Calculated properties

ordered InP0.25Sb0.75 (Pmm2) (+1.2% axial strain in the [001] direction) was studied in DFT-PBEsol, where its energy relative to the unstrained cell equals 0.591 meV/atom and its uniaxial stress, positive in tension equals 0.495 GPa.
Sr2ZrRuO6 (I4/m) (-3% equibiaxial strain in (001)) was studied in MACE-MPA-0 (machine-learned potential), where its energy relative to the unstrained cell equals 20.10 meV/atom and its mean in-plane stress, positive in tension equals -8.254 GPa.
Within DFT-PBE, In2AlGaAs4 (Pm) (+2.25% biaxial strain in the (010) plane, other dimensions held) is found to have an energy relative to the unstrained cell of 9.774 meV/atom and a mean in-plane stress, positive in tension of 2.703 GPa.
Within DFT-PBEsol, In2AlGaO6 (R3) (+2.25% shear strain between [1-100] and [0001]) is found to have an energy relative to the unstrained cell of 1.293 meV/atom and a shear stress of 1.716 GPa.
Within MACE-MPA-0 (machine-learned potential), a two-dimensional crystal of Hf3TaS3Se5 (biaxial in-plane strain ε = +1%) is found to have an energy relative to the unstrained cell of 1.847 meV/atom and a mean in-plane stress, positive in tension of 0.734 N/m.
Within PET-OMAD-S (machine-learned potential), CaCu2O2 (I41/amd) (+0.75% shear strain between [110] and [001]) is found to have an energy relative to the unstrained cell of 0.041 meV/atom and a shear stress of 0.152 GPa.
Within DFT-PBEsol, a two-dimensional crystal of W3S5Se (uniaxial Δa/a_0 = +2.25% at fixed transverse dimensions, with a the shortest lattice vector) is found to have an energy relative to the unstrained cell of 6.195 meV/atom and a uniaxial stress, positive in tension of 3.099 N/m.
In5GaN6 (Cm) (+1.6% strain along the [001] axis, no transverse cell relaxation) was studied in GFN1-xTB (tight binding), where its energy relative to the unstrained cell equals 1.542 meV/atom and its uniaxial stress, positive in tension equals 1.860 GPa.
HgCd3S2Se2 (P3m1) (+3% (0001) biaxial strain, out-of-plane dimension fixed) was studied in SevenNet-l3i5+D3(BJ) (machine-learned potential), where its energy relative to the unstrained cell equals 17.14 meV/atom and its mean in-plane stress, positive in tension equals 3.161 GPa.
HfTiN (Cmmm) (+1.2% axial strain in the [001] direction) was studied in PET-OMat-S (machine-learned potential), where its energy relative to the unstrained cell equals 2.157 meV/atom and its uniaxial stress, positive in tension equals 4.083 GPa.
3R-molybdenum diselenide (+2% equibiaxial strain in (0001)) was studied in PBE+D3(BJ), where its energy relative to the unstrained cell equals 10.02 meV/atom and its mean in-plane stress, positive in tension equals 4.077 GPa.
In6SbAs5 (P3m1) (-3% strain along the [0001] axis, no transverse cell relaxation) was studied in DFT-PBE, where its energy relative to the unstrained cell equals 8.217 meV/atom and its uniaxial stress, positive in tension equals -2.855 GPa.